- strontium hafnium titanium oxide (Sr2HfTiO6) (I4/m): DFT-PBE (remark: doubtful: it includes the strain energy of another functional's geometry) ΔEf -3.28 eV/atom